Simulation summary

Q: What does r2SCAN with HSE06 band edges give for Si(i) in cubic ordered In0.25Al0.75P [P-43m, #215] (alloy with ordered site occupancies, growth conditions best suited to forming the defect, μ_Si − μ_Si(elemental) = 0 eV) (remark: a lower state may be missing; the guest may have taken a host atom's site; not checked against measurements)?
A: The defect formation energy at the valence band maximum (q = 0) is 3.98 eV.

Task: estimate the r2SCAN molecular dynamics result for the recoil ejection of CuI from the surface of (111) surface of copper, initially bare, with 1.5 iodine atoms added per square nanometer (5.343 eV outward recoil normal to the surface applied to all of CuI including shared ligands, one trajectory, 9 Cu-Cu and 2 I-Cu bonds to the surface, Cu 2.22 Å below the highest atom, A = 0.66 nm², T = 0 K).
Answer: force on the CuI group directed back towards the surface at 248.76 fs 0.61 eV/Å and force on the CuI group directed back towards the surface at 337.05 fs 0.23 eV/Å

Task: estimate the HSE06 on r2SCAN geometries result for an O vacancy holding one H (charge 0; as H on metal; the missing O was bonded to 3 In; nearest metals Ga at 2.0 Å, In at 2.3 Å, In at 2.3 Å, In at 2.6 Å and In at 3.7 Å) in amorphous In-Ga-Zn oxide (In:Ga:Zn = 4:1:1) (remark: not checked against measurements; a learned potential made the glass; the structure isn't a minimum in HSE06; it may ionize in a larger cell; this form is never the stable one in HSE06).
Answer: rms EPR linewidth ΔB_rms (whole pattern, In, Ga and H hyperfine structure) 87.3 mT, rms EPR linewidth ΔB_rms (whole pattern, In, Ga and H hyperfine structure, top-contributing nucleus left out) 24.0 mT and spin participation number divided by the number of atoms in the cell (N ≈ 170) 0.035

Task: estimate the LAK ΔSCF on r2SCAN geometries result for a Zn atom (neighbours O at 1.95, 1.99, 2.01 and 2.02 Å; nearest metal Zn at 2.94 Å; 2.43 Å from the defect) at interstitial H (charge +1; as a hydroxyl; nearest metals Ga at 2.4 Å, Zn at 2.4 Å, Ga at 2.6 Å, Ga at 3.1 Å and Ga at 3.3 Å) in amorphous Ga-Zn-O with Ga:Zn = 2:1 (remark: not checked against measurements; a learned potential made the glass; without the cell's charged background, about 0.2 eV higher per unit of positive charge).
Answer: Zn 2p binding energy relative to the average for zinc in the defect-free film 0.84 eV